Computed values

We ran r²SCAN+rVV10 on NH3 on a-SiO2 with 4.1 F per nm² (molecular adsorbate, areal density 0.69 nm⁻²) (remark: not checked against measurements; one small patch, and a learned potential made the glass; the surface is metastable, as it has a lower form) and found that its adsorption energy (negative if bound) is -0.60 eV.
When CF3COOH on the Si(100)-(2×1):Cl surface, one Cl on every dimer atom (molecular adsorbate, areal density 0.85 nm⁻²) is calculated with HSE06-D3//r²SCAN+rVV10 (remark: not checked against measurements; at best metastable, as a reacted form is lower in r2SCAN+rVV10), the adsorption energy (negative if bound) is -0.26 eV.
When thiophene adsorbed on Mo(110), with half a layer of O in threefold hollows (2×1) (molecular adsorbate, areal density 0.89 nm⁻²) is calculated with r²SCAN+rVV10 (remark: not checked against measurements), the adsorption energy (negative if bound) is -0.86 eV.
When Si2Cl6 over a complete fcc-hollow H adlayer on Ru(0001) (molecular adsorbate, areal density 0.99 nm⁻²) is calculated with vdW-DF2 (remark: not checked against measurements), the adsorption energy (negative if bound) is -0.47 eV.